compound, symmetry, case, theory, result
BaMg(SeO3)2, P21/c, -, r2SCAN+rVV10, formation energy -1.95 eV/atom
CaMo2O4, Pnma, -, r2SCAN+U, bulk modulus K 167 GPa
Cu2GeTe3, Imm2, "(010) surface, slab: large", r2SCAN meta-GGA, Ead of H using r²SCAN 0.62 eV
As₈B₁₅GaP₈(201) surface, C2, -, r2SCAN meta-GGA, E_surf 1.58 J m⁻²